First-principles data

| Formula | Symmetry | Functional | Largest spin moment on one atom [μB] |
|---|---|---|---|
| LaCuSb2O7Cl | P4/mmm, #123 | HSE06 | 0.786 |